First-principles data

Ca1 S5 Sn2 (space group #59), neutral vacant calcium site, supercell of 32 atoms
functional: optB86b-vdW
total magnetization of the cell: 1.998 μB
maximum local spin moment: 0.283 μB